Calculated properties

According to r²SCAN, Nb2BSe in P63/mmc has a magnetic moment per atom of 0.0 μB/atom.
According to a learned potential, harmonic, on a structure that the potential relaxed and DFT didn't, tungsten(VI) oxide in Pnma has a wavenumber of the lowest-lying q = 0 optical phonon computed with an ML potential (negative for an unstable mode) of -26 1/cm, a highest Γ-point phonon frequency without LO-TO splitting (machine-learning potential) of 1085 1/cm, a phonon ω_min over cell-doubling q (ML potential, < 0 if imaginary) of -26 1/cm, a wavenumber of the largest imaginary mode from a machine-learned force field (written as negative, 0 if absent) of -26 1/cm and an upper limit of the phonon spectrum predicted by an ML potential of 1085 1/cm.
According to r²SCAN+U, AlMn2Na5F12 in P21/c has a largest site-resolved magnetic moment of 4.17 μ_B, a net magnetization of 0.00 T and a min(E_non-FM) − EFM of -7 meV per magnetic atom.
According to r²SCAN, ScAlO3 in C2/m has an E_form of -3.6 eV/atom.
At the r²SCAN+U level, V4RhCr3Ca8O24 in P-1 shows an E_form of -2.8 eV/atom.
At the r²SCANh level, Cu2CdTiTe4 in P-42m shows an E_form of -0.5 eV/atom.
According to Boltzmann equation in r²SCAN, BeSiS3 in C2221 (temperature: 300) has a Tr(κL)/3 at 300 K from DFT (r2SCAN) and the Boltzmann transport equation of 23.43 W/m·K, a minimum over directions of the r2SCAN lattice thermal conductivity (LTC) at 300 K of 16.4 W/m·K, a κL,max/κL,min at 300 K (r2SCAN, BTE) of 1.67, a mean phonon Γ/ω at 300 K (r2SCAN BTE) of 0.49 % and an off-diagonal fraction κOD/κL at 300 K (BTE, r2SCAN) of 0.51 %.
According to an optimally tuned hybrid (PBE-based, with a spin-orbit correction), GaIn2LiAs2Se2 in P-4m2 has a theoretical direct–fundamental bandgap difference (optimally tuned hybrid functional) of 0.00 eV.
According to r²SCAN, BaLi2GeS4 in I-42m has a shear modulus of elasticity of 23 GPa and an E of 58 GPa.
Experimentally, CaV2O6 (C2/m) has a formation enthalpy of -2330 kJ/mol, or -2.683 eV/atom (298 K). At the r²SCAN+U level, calcium metavanadate in C2/m shows an E_form of -2.7 eV/atom.
At the r²SCAN level, the (0001) surface of Rb4Pt3S5 in R3c shows an E_surf of 0.1 J/m^2.
At the HSE level, La2BiV3O12 in C2/c (temperature: 300) shows a κph at 300 K along the most thermally conductive direction, from the BTE at the HSE06 level of 1.88 W/m·K, an isotropic average of κl at 300 K in the absence of isotopic disorder (HSE06 Boltzmann transport calculation) of 1.50 W/m·K, a HSE06-BTE ratio of four-phonon to total scattering for heat-conducting modes at T = 300 K of 14.0 %, a thermal-conductivity-weighted median phonon mean free path at 300 K from HSE06 BTE calculations of 3.2 nm, a lattice contribution to the a-axis thermal conductivity at 300 K (HSE06 + BTE) of 1.86 W/m·K and a lattice thermal conductivity κb at 300 K from HSE06 BTE calculations of 1.23 W/m·K.